{"compound": "SiH3CH3* scission to SiH2CH3* + H* over Ni-terminated δ-phase Ni2Si (100) (lattice axes b < a < c) carrying 2.9 preadsorbed PF3 per nm²", "system": "periodic surface cell of 1.05 square nanometres", "method": "optB88-vdW//rev-vdW-DF2", "remark": "not checked against measurements; it may split as it lands; the layer rearranges into a higher form than its reference, and a lower one may exist", "Δ_rE for separately adsorbed species [eV]": -0.31}
{"compound": "reaction PtO(cod)* → PtO* + cod* on Pt(111)", "system": "cod: 1,5-cyclooctadiene", "method": "optB88-vdW//rev-vdW-DF2", "remark": "this method puts whole depositions too far uphill", "Δ_rE for separately adsorbed species [eV]": 0.61}
{"compound": "H2O* dissociation to OH* and H* on the Ir(111) surface with 1.9 preadsorbed EtCp ligands per nm²", "system": "periodic surface cell of 1.61 square nanometres", "method": "optB88-vdW//rev-vdW-DF2", "remark": "not checked against measurements", "Δ_rE for separately adsorbed species [eV]": 0.28}
{"compound": "reaction Al(iPr-amd)(CH3)* → Al(CH3)* + iPr-amd* on Al/Cu-terminated θ-CuAl2(101)", "system": "iPr-amd: N,N'-diisopropylacetamidinate", "method": "RPBE//rev-vdW-DF2", "remark": "this method puts whole depositions too far uphill", "Δ_rE for separately adsorbed species [eV]": 0.31}
{"compound": "CH3NHCH2(ads) → CH3NHCH(ads) + H(ads) on CoSi2(110) with mixed Co/Si termination", "method": "rev-vdW-DF2", "remark": "not checked against measurements", "Δ_rE for separately adsorbed species [eV]": 0.35}
{"compound": "Ge(111) surface with each topmost Ge atom bonded to one H atom", "system": "etch step (*Ge)3GeH + F(g) → (*Ge)3Ge• + HF(g) (F• taking H), lateral cell size: 1.25 nm²", "method": "RPBE//r2SCAN+rVV10", "remark": "not checked against measurements", "ΔE (separated reactants → separated products) [eV]": -3.00}
{"compound": "SiO2(101) (α-cristobalite, 4.9 single silanols/nm²)", "system": "reaction O-Zr(NMe2)3* + N2H4 → O-Zr(NMe2)2(NHNH2)* + HNMe2 (co-reactant's ligand exchange; following O-H* + Zr(NMe2)4 → O-Zr(NMe2)3* + HNMe2; the grafted Zr is bonded to one O and one OH of the surface), computational cell spanning 1.63 nm^2", "method": "HSE06-D3(BJ)//r2SCAN+rVV10 with a ωB97M-V cluster correction", "remark": "not checked against measurements; other bonds change too; the starting surface has a lower form", "ΔE_rxn (separated reactants → separated products) [eV]": -0.36, "pre-desorption reaction energy E_rxn (vs. separated reactants) [eV]": -0.92, "desorption energy of the gas-phase product [eV]": 0.56}
{"compound": "reaction of adsorbed Al(CH3)3 with adsorbed RhCl(CO)2 to form adsorbed Al(CH3)3Cl and Rh(CO)2 on Rh(100)", "method": "optB88-vdW//rev-vdW-DF2", "remark": "this method puts whole depositions too far uphill", "Δ_rE for separately adsorbed species [eV]": 0.72}
{"compound": "the reaction Si3H8* → SiH3SiH2* + SiH3* on Si-terminated Mo3Si(110) precovered with 5.9 I per nm²", "system": "1.35 nm² cell", "method": "RPBE//rev-vdW-DF2", "remark": "not checked against measurements; it may split as it lands; an adsorbed state may be short-lived", "Δ_rE for separately adsorbed species [eV]": 1.59}
{"compound": "reaction Hf(N(CH3)2)4(NH2)* → Hf(N(CH3)2)4(NH)* + H* on Hf/N-terminated HfN(100)", "method": "r2SCAN+rVV10//rev-vdW-DF2", "remark": "this method puts whole depositions too far uphill", "Δ_rE for separately adsorbed species [eV]": -0.82}
{"compound": "the reaction N2O* → NO* + N* on Mo(110) precovered with 2.3 (EtCp) per nm²", "system": "1.75 nm² cell", "method": "RPBE//rev-vdW-DF2", "remark": "not checked against measurements; an adsorbed state may be short-lived; it may split as it lands", "Δ_rE for separately adsorbed species [eV]": -1.77}
{"compound": "SiClOCH(CH3)2(ads) → SiOCH(CH3)2(ads) + Cl(ads) on Ti5Si3(0001) with mixed Si/Ti termination", "method": "rev-vdW-DF2", "remark": "not checked against measurements; the program warned about an electronic state", "Δ_rE for separately adsorbed species [eV]": -0.81}
{"compound": "reaction Ru(CH2CHCHCH2)(PhEt)* + O* → Ru(CH2CHCHCH)(PhEt)* + OH* on Ru(0001)", "system": "PhEt: ethylbenzene", "method": "r2SCAN+rVV10//rev-vdW-DF2", "remark": "this method puts whole depositions too far uphill; a bond is so stretched that an adsorbate may be little more than its pieces", "Δ_rE for separately adsorbed species [eV]": 0.04}
{"compound": "CHCHCHCHCCH(ads) → CHCCHCHCHC(ads) + H(ads) on TiN(100) with mixed N/Ti termination", "method": "optB88-vdW//rev-vdW-DF2", "remark": "not checked against measurements", "Δ_rE for separately adsorbed species [eV]": 0.87}
{"compound": "the reaction SiF2N(CH3)2* → N(CH3)2* + SiF2* on Mo/Si-terminated tetragonal MoSi2(110)", "method": "optB88-vdW//rev-vdW-DF2", "remark": "not checked against measurements", "Δ_rE for separately adsorbed species [eV]": 0.67}
{"compound": "RuHCl(CO)3(ads) → RuCl(CO)3(ads) + H(ads) on RuAl(110) with mixed Al/Ru termination", "method": "r2SCAN+rVV10//rev-vdW-DF2", "remark": "this method puts whole depositions too far uphill; the slab's lower magnetic state isn't used", "Δ_rE for separately adsorbed species [eV]": -0.63}
{"compound": "reaction COH* → OH* + C* on Al-terminated D023-ZrAl3(110)", "method": "optB88-vdW//rev-vdW-DF2", "remark": "not checked against measurements", "Δ_rE for separately adsorbed species [eV]": -2.12}
{"compound": "TiO2 glass", "system": "reaction Ti-O + H2S → Ti-SH + H-O of one molecule with one Ti-O bond, one bond chosen as representative, 1.96 Å long, coordination 6 O at the attacked Ti and 3 Ti at the leaving O, angles to the bond at that O 99° and 102°", "method": "r2SCAN+rVV10", "remark": "this method missed its lab check on reaction energies; a learned potential made the glass; other bonds change too; the search is unsure in glasses with a metal; the attacked bond doesn't fully break", "net reaction energy E_rxn (reference: molecule in vacuum and empty glass matrix, negative values favorable) [eV]": 2.38}
{"compound": "chlorinated monoclinic HfO2(-111), with 9.2 Cl per nm²", "system": "ligand transfer Cl* + H(Me2amd) → Me2amd* + HCl (Me2amd = N,N'-dimethylacetamidinate), which hands Me2amd to a top Hf atom (originally bonded to 4 O and 3 Cl), 1.31 nm² cell", "method": "rev-vdW-DF2//r2SCAN+rVV10", "remark": "not checked against measurements; a far lower form of the product probably exists; a surface atom is also pulled from its site; includes the strain of a crowded layer; the product has a lower form", "ΔE_rxn (separated reactants → separated products) [eV]": 1.32}
{"compound": "otherwise H-covered Si(001)-2×1 with rebonded SB steps", "system": "reaction Br* + H* → HBr(g) (recombinative desorption) at two neighbouring rebonded atoms at a step's foot (Si-Br and Ge-H), 4.73 nm² cell", "method": "HSE06-D3(BJ)//r2SCAN+rVV10", "remark": "not checked against measurements", "reaction energy including product desorption [eV]": 2.98}
{"compound": "reaction Hf(N(CH3)2)(Cp)* → Hf(N(CH3)2)* + (Cp)* on Si-terminated HfSi(210) (axes b < c < a)", "method": "rev-vdW-DF2", "remark": "this method puts whole depositions too far uphill", "Δ_rE for separately adsorbed species [eV]": 1.44}
{"compound": "(2×1)-reconstructed Si(100) carrying one F on every dimer atom", "system": "etch step (*Si)SnF3 + F(g) → *Si• + SnF4(g) (F• breaking the last Sn-Si back bond, from the Sn side; once the site has reacted with 2 F2; Sn in place of the reacting Si atom), in-plane supercell area: 1.18 nm2", "method": "r2SCAN+rVV10", "remark": "not checked against measurements", "ΔE_rxn (separated reactants → separated products) [eV]": -2.10}
{"compound": "conversion of adsorbed cyclic CCCHCHCH into adsorbed CHCHCHCC on Ni2Al3(10-11) with Al termination", "method": "rev-vdW-DF2", "remark": "not checked against measurements", "Δ_rE for separately adsorbed species [eV]": 0.57}
{"compound": "amorphous Si3N4 substrate covered with NH2 at 4.3 per nm² and NH at 4.3 per nm²", "system": "etch step (*N)2(*NH)SiF + HF(g) + NH3(g) → (*N)2SiF2 + *NH2 + NH3(g) (HF breaking the Si-N back bond (to *NH), with NH3 as the proton's relay), attack on the 1.70 Å bond of the Si with pre-reaction bonds to F (1.61 Å) and N (1.70, 1.78, 1.82 Å), in a cell of 1.16 nm²", "method": "RPBE//r2SCAN+rVV10", "remark": "not checked against measurements; one patch of a glass that a learned potential made; one site of one small amorphous model; other bonds change too; the surface is metastable, as it has a lower form", "reaction energy from separated reactants to separated products at the most favorable site found [eV]": 1.63}